DFT results

Calculations on Sr4Br7Cl (P-43m, cubic) with DFT (LDA) (remark: doubtful: it includes the strain energy of another functional's geometry) yield a SrCl2–SrBr2 mixing energy (Fm-3m endmembers as reference) of 6.747 meV atom⁻¹.